Simulation summary

We ran r2SCAN on the vacancy–hydrogen complex (V$_{\mathrm{O}}$–H$_{\mathrm{i}}$) in zircon (ZrSiO$_4$) (charge -2, C1 symmetry, atom: the defect's H, with 2 Zr, 1 Si and 1 O as neighbours) and found that its on-site force constant along the stiffest axis (all other atoms fixed) is 10.1 eV/Å², its on-site force constant along the intermediate principal axis (all other atoms fixed) is 3.89 eV/Å², its self-force constant along the softest principal axis with the rest of the lattice frozen is 2.88 eV/Å² and its ΔZPE (H − D, harmonic approximation) is 64 meV.
When the band of the Hf-Cl stretch of Cl bonded to Hf (mixed with the motion of the slab's own bonds; the lower in wavenumber of 2 such; 2 modes per cell) at the reacting site after the step HfCl4 → HfCl3* + Cl* on bare Si(100), with buckled dimers (p(2×2)) (1.2 nm² cell) is calculated with r2SCAN+rVV10 (remark: the product may have lower forms; less sure, as it couples to atoms that were held), the harmonic band position averaged over modes with intensities as weights is 339 1/cm.
When O vacancy with added F near the amorphous HfO$_2$/amorphous SiO$_2$ interface (distance from interface 1 into the amorphous SiO$_2$: 1.5 Å) is calculated with r2SCAN (remark: one site in one model; shallow levels aren't counted), the stable charge state q at E$_F$ = E$_V$ (amorphous HfO$_2$) is 1 e and the thermodynamically stable charge state for E$_F$ at the a-HfO$_2$ CBM is 0.00 e.
When the band of the C-C stretch of CH3 bonded to C (mixed with the C-C stretch of CH2 bonded to C and Si; one mode per cell) at the reacting site after the step O-H* + Si(nPr)Cl3 → O-Si(nPr)Cl2* + HCl on amorphous SiO$_2$ with a surface OH density of 4.1 nm⁻² (1.5 nm² supercell) is calculated with PBEsol (remark: one small patch, and a learned potential made the glass; the product may have lower forms), the average length of the stretching bonds is 1.522 Å.
We ran HSE06 on the nitrogen–silicon complex (NO–SiZr) in monoclinic zirconia (charge 0, spin 1/2, on the O site with 4 Zr at a mean 2.21 Å, about C1 symmetry, nucleus: O with 1 Si at 1.65 Å and 2 Zr at 2.09 to 2.19 Å, 2.66 Å from the atom with the most spin) (remark: this charge is never the stable one) and found that its ¹⁷O A$_{iso}$ is -6.73 MHz, its anisotropic ¹⁷O hyperfine coupling constant b (A∥ = a + 2b) is -3.58 MHz, its ¹⁷O C$_Q$ is -2.49 MHz, its EFG asymmetry parameter η is 0.43, its N↑ − N↓ in the atom's Voronoi cell is 0.019 electrons and its site-projected net spin of s character (PAW sphere) is 0.001 electrons.
When a Ga atom (neighbours O at 1.84, 1.89 and 1.92 Å; H at 1.52 Å; nearest metal Zn at 2.87 Å; 1.52 Å from the defect) at an O vacancy holding two H (charge 0; as two H on metals; the missing O was bonded to 3 Ga; nearest metals Ga at 1.9 Å, Ga at 2.1 Å, Ga at 2.6 Å, Ga at 3.0 Å and Ga at 3.4 Å) in Ga-Zn-O in the amorphous phase (Ga:Zn at. ratio 5:1) is calculated with LAK ΔSCF on r2SCAN geometries (remark: not checked against measurements; a learned potential made the glass), the E$_B$(Ga 2p) − ⟨E$_B$(Ga 2p, defect-free film)⟩ is -0.22 eV.
When AlN with dual cation substitution by Mg (16.7%) and Si (16.7%) in the layered-hexagonal (h-BN-type) phase, layers held planar (epitaxially strained to the (0001) plane of the wurtzite phase at -2% biaxial strain, single Al$_{32}$Mg$_8$Si$_8$N$_{48}$ SQS) is calculated with r2SCAN+rVV10, the unit-cell volume per cation site is 18.96 Å³, the c/a ratio is 1.537 and the in-plane film stress, averaged over the two in-plane directions (tensile > 0) is -39.9 GPa.
When a Ga atom (bonded to 4 N at 1.92 to 2.10 Å; 4.6 Å from the defect's centre; 1.5 Å into the GaN from the interface at the Ga face (0001) of GaN) at a Ga vacancy (charge -3; 6.1 Å into the GaN from the interface at the Ga face (0001) of GaN) in a stack of Al$_2$O$_3$-on-GaN heterostructure with (0001) substrate orientation is calculated with PBEsol ΔSCF on HSE06 geometries (remark: atoms' shifts narrowly missed their lab check; one small model of the interface; the glass has partly ordered), the Ga 2p binding energy shift with respect to the same atom without the defect is -1.13 eV, the initial-state Ga 2p binding energy shift relative to the same atom in the defect-free structure is -0.98 eV and the final-state (screening) contribution to the Ga 2p binding energy shift relative to the same atom in the defect-free structure is -0.15 eV.
When an O atom (bonded to 3 In and 1 Ga at 1.94 to 2.34 Å) in In-Ga-O in the amorphous phase (In:Ga at. ratio 1:1) (pristine, quenched model 6) is calculated with r2SCAN with semicore states (remark: such values missed their lab check; a learned potential made the glass), the oxygen-17 quadrupolar coupling C_Q is -1.70 MHz.
We ran r2SCAN + T-matrix and Boltzmann transport on a substitutional zinc impurity at the indium site (ZnIn) in c-indium oxide (In site of C2 symmetry, q = 0, 1 unpaired e⁻) (remark: this method missed its lab check; leaves out scattering by the defect's spin or reorientation; the change in the bonds probably reaches beyond the atoms calculated; sensitive to a small gap between the defect's levels) and found that its defect concentration at which κ$_{latt}$(300 K) is 10% below its defect-free value is 1.4e+20 per cm³.
When intact adsorbed SF6 on β-Si$_3$N$_4$ (0001) surface without adsorbates (coverage = 0.67/nm2) is calculated with r2SCAN on r2SCAN+rVV10 geometries (remark: the surface is metastable, as it has a lower form; at best metastable, as a reacted form is lower), the adsorbate-induced vacuum level shift relative to the adsorbate-free surface is -0.73 eV.
When a substitutional nitrogen impurity at the oxygen site (NO) in ferroelectric orthorhombic hafnium oxide (3-coordinate O site, mean O–Hf bond length 2.10 Å, spin-only moments 0 μB (charge +1) and 1 μB (charge 0)) is calculated with r2SCAN (remark: this method missed its lab check), the (+/0) level relative to the valence band maximum is 0.81 eV and the (+/0) level's depth below the conduction band minimum is 4.13 eV.
When Mg on Al's site next to Mg on Al's site in wurtzite AlN in P63mc (in its lowest form at each charge) is calculated with HSE06 (remark: a charge isn't stable at this strain; not checked against measurements), the change in defect formation energy at +2% biaxial strain in the (001) plane for charge state +1, with the Fermi level at the VBM is -435 meV.
We ran rev-vdW-DF2 on F transfer from adsorbed SiClF$_3$ to the Mo/Si-terminated tetragonal MoSi$_2$(110) surface to give SiClF$_2$* and F* (remark: this method missed its lab check; DFT didn't follow the whole path) and found that its activation barrier relative to the adsorbed reactant is 0.54 eV and its transition-state energy relative to the gas-phase reactant is 0.08 eV.
We ran r2SCAN on a Ga atom (neighbours O at 1.81, 1.87, 1.87 and 1.93 Å; nearest metal Zn at 2.99 Å) in amorphous mixed oxide of indium, gallium and zinc in the atomic proportions 1:2:1 (pristine, quenched model 7) (remark: not checked against measurements; a learned potential made the glass) and found that its initial-state Ga 1s core-level binding energy shift relative to the Ga average in the defect-free film is 0.22 eV.
When the Mo/o-ZrO$_2$/Mo stack in short circuit ((001)-oriented Pca2_1 film, (110)-oriented metal) (8 cation planes thick, bcc Mo strained to fit the film, abrupt single-domain model, polarization counted from cubic fluorite, with 1/2 F added for each outermost cation at its top interface, polarized toward the top interface) is calculated with PBEsol with a finer k-mesh on r2SCAN+rVV10 geometries (remark: the same calculation in HSE06 missed its lab check), the φ$_{Bn}$ at the interface where P points from the electrode into the film is 1.18 eV, the n-type Schottky barrier with polarisation pointing towards the interface is 1.32 eV, the hole injection barrier at the electrode from which the polarization points away is 2.65 eV and the hole Schottky barrier height with polarization pointing toward the interface is 2.51 eV.
When near-surface diffusion of O deeper into Al/Ru-terminated RuAl(110) (5.3 at./nm² of adsorbed O (4 per simulation cell), surface-to-subsurface migration of the weakest-bound atom between its most stable sites, final depth up to 2.15 Å, others as surface spectators) is calculated with rev-vdW-DF2 + harmonic transition-state theory (remark: not checked against measurements), the base-10 logarithm of the rate constant in s⁻¹ at 200 °C is -3.3, the base-10 logarithm of the rate constant in s⁻¹ at 300 °C is -0.5 and the base-10 logarithm of the rate constant in s⁻¹ at 400 °C is 1.5.
We ran r2SCAN+rVV10//rev-vdW-DF2 on the elementary step CFCCHC(CF$_2$)O* → CF$_2$CCHCCF* + O* on the Al/Cu-terminated θ-CuAl$_2$(101) surface (remark: the same calculation in rev-vdW-DF2 missed its lab check; the surface itself rearranges) and found that its activation barrier relative to the adsorbed reactant is 0.77 eV.
We ran HSE06 on a substitutional vanadium impurity at the gallium site in zinc-blende gallium arsenide in F$\bar{4}$3m (charge -1, spin 3/2, about C3v symmetry, nucleus: V with 4 As at 2.50 to 2.51 Å, part of the defect and with the most spin) and found that its N↑ − N↓ in the atom's Voronoi cell is 2.781 electrons, its site-projected net spin of s character (PAW sphere) is 0.026 electrons, its PAW-sphere p spin population of the atom is 0.026 electrons and its atomic d spin population ρ$_d$ (PAW sphere) is 2.434 electrons.
We ran r2SCAN on an extra Ga atom in amorphous Cu50Zr50 (relaxed from the largest voids, mean over sites) (remark: a learned potential made the glass) and found that its Bader charge of Ga at rest is -0.98 e, its atomic volume of Ga at its relaxed site from Bader analysis is 19.4 Å³, its local magnetic moment of Ga in the relaxed position is 0 μ_B and its distance from Ga to its nearest neighbor at rest is 2.47 Å.
When an O atom (neighbours Ga at 1.80 Å (which has 4 O), Ga at 1.85 Å (4 O), Ga at 2.30 Å (4 O); 2.71 Å from the defect) at an O vacancy (charge +1; the missing O was bonded to 2 Ga and 1 Zn; nearest metals Ga at 1.7 Å, Ga at 2.5 Å, Zn at 2.6 Å, Ga at 2.9 Å and Ga at 3.5 Å) in amorphous mixed oxide of indium, gallium and zinc in the atomic proportions 1:4:1 is calculated with r2SCAN (remark: not checked against measurements; a learned potential made the glass; it may ionize in a larger cell; this form is never the stable one in HSE06), the Fermi contact coupling A$_{iso}$ of ¹⁷O is -122 MHz, the ¹⁷O HFC tensor principal value of least magnitude is -117 MHz, the oxygen-17 principal hyperfine parameter A of intermediate magnitude is -117 MHz and the principal ¹⁷O hyperfine coupling constant of largest magnitude is -133 MHz.
When the reaction WCl5* → WCl4* + Cl* on Si-terminated tetragonal WSi2(112) precovered with 3.2 N(CH3)2 per nm² (1.24 nm² cell) is calculated with RPBE//rev-vdW-DF2 (remark: only an estimate, as no saddle converged; the reactant is unbound in this method, so this means little), the activation barrier relative to the adsorbed reactant is 0.15 eV.
When CH$_3$CH/Ir(100) is calculated with optB88-vdW//rev-vdW-DF2 (remark: the same calculation in rev-vdW-DF2 missed its lab check), the formation energy referenced to gas-phase CH$_4$ and H$_2$ is 0.79 eV.
When H interstitial in amorphous In-Al-Zn-O (In:Al:Zn = 3:1:2) (mean value over samples) is calculated with HISS + transition-state theory with r2SCAN prefactors (remark: a learned potential made the glass; the activation energy is too high, to judge by measurements on In-Ga-Zn oxides), the log10 D (cm²/s) at 100 °C, E$_F$ at the CBM, with trapping in charge state -1 is -19.4, the log10 D (cm²/s) at 200 °C, E$_F$ at the CBM, with trapping in charge state -1 is -15.5, the log10 D (cm²/s) at 300 °C, E$_F$ at the CBM, with trapping in charge state -1 is -13.0 and the log10 D (cm²/s) at 400 °C, E$_F$ at the CBM, with trapping in charge state -1 is -11.3.
When an O atom (neighbours Zn at 1.97 Å (which has 4 O), Zn at 2.03 Å (4 O), In at 2.11 Å (5 O), In at 2.31 Å (6 O); 2.23 Å from the defect) at an O vacancy (charge +2; the missing O was bonded to 2 In and 2 Zn; nearest metals Zn at 1.7 Å, In at 2.2 Å, In at 2.3 Å, Zn at 2.9 Å and Zn at 3.2 Å) in amorphous In-Zn oxide (In:Zn = 1:2) is calculated with r2SCAN ΔSCF (remark: not checked against measurements; a learned potential made the glass; without the cell's charged background, about 0.2 eV higher per unit of positive charge), the E$_B$(O 1s) − ⟨E$_B$(O 1s, defect-free film)⟩ is 0.63 eV.
When CoCp2 adsorbed on amorphous Al2O3 with 7.2 F per nm² (molecularly adsorbed at 0.90 per nm²) is calculated with rev-vdW-DF2//r2SCAN+rVV10 (remark: not checked against measurements; one small patch, and a learned potential made the glass; the surface is metastable, as it has a lower form), the binding energy to the surface (negative if bound) is -1.23 eV.
When a Si vacancy near the interface of Si3N4 on Si(001) (2.5 Å into the Si from interface 1, at a site bonded to 4 Si) is calculated with TASK (remark: one site in one model; includes a wider rearrangement of the stack; the carrier is trapped on other atoms nearby; its rebonding leaves an atom further out short of a bond; not converged with the cell's size; the same calculation in HSE06 missed its lab check), the +1/0 trap level above the silicon valence band edge is 0.11 eV, the 0/-1 trap level above the silicon valence band edge is 0.42 eV and the -1/-2 trap level above the silicon valence band edge is 0.80 eV.
We ran PBEsol ΔSCF on r2SCAN+rVV10 geometries on a C atom (bonded to N and 3 C; C-N 1.50 Å, C-C 1.52 to 1.53 Å) of intact adsorbed Mo(NtBu)2(NMe2)2 on clean Ru(0001) (coverage = 0.63/nm2) (remark: not checked against measurements; partly dissociated, with a bond stretched by over 18%) and found that its core-level C 1s binding-energy shift (relative to C bonded to N and 3 C in gaseous Mo(NtBu)2(NMe2)2, after adding the adsorbate-free surface's work function) is -0.24 eV.
We ran PBEsol on the band of the Si-O stretch of OH bonded to Si (the higher in wavenumber of 2 such; one mode per cell) at the reacting site before the step O-H* + MoO2Cl2 → O-MoO2Cl* + HCl on 4H-SiC(0001) surface with each topmost Si atom terminated by one OH group (1.0 nm² supercell) (remark: an idealized termination) and found that its average length of the stretching bonds is 1.665 Å.
When the vacancy–hydrogen complex (V$_{\mathrm{B}}$–H$_{\mathrm{i}}$) in boron nitride in F$\bar{4}$3m (charge -1, spin 1/2, about Cs symmetry, nucleus: N with 3 B at 1.48 to 1.50 Å, 2.77 Å from the atom with the most spin, mean of 2 alike) is calculated with HSE06, the a$_{iso}$(¹⁴N) is 9.30 MHz, the axial part b of the ¹⁴N hyperfine interaction (A∥ = a$_{iso}$ + 2b) is 4.36 MHz, the ¹⁴N nuclear quadrupole coupling constant is -2.43 MHz, the EFG asymmetry parameter η is 0.07, the N↑ − N↓ in the atom's Voronoi cell is 0.075 electrons and the site-projected net spin of s character (PAW sphere) is 0.004 electrons.
We ran PBEsol on r2SCAN geometries on Li impurity in tantalum hemicarbide in P$\bar{3}$m1 (chemical-potential range limited by precipitation of the pure elements or by vacancies forming spontaneously, without other compounds as competing phases) (remark: the same calculation in r2SCAN missed its lab check) and found that its activation energy for Ta-vacancy-mediated diffusion at equilibrium under Ta-rich conditions, referenced to the most stable site is 8.27 eV and its activation energy for Ta-vacancy-mediated diffusion at equilibrium under C-rich conditions, referenced to the most stable site is 7.27 eV.
When platinum at a substitutional site (PtC) in diamond (carbon) (charge -2, spin 1, about C3v symmetry, nucleus: C with 4 C at 1.54 to 1.56 Å, 2.98 Å from the atom with the most spin, mean of 3 alike) is calculated with PBEsol on HSE06 geometries (remark: the ground state is unsure), the isotropic HFCC for ¹³C is 3.95 MHz, the b(¹³C) (where A∥ = a + 2b) is -0.42 MHz and the N↑ − N↓ in the atom's Voronoi cell is 0.016 electrons.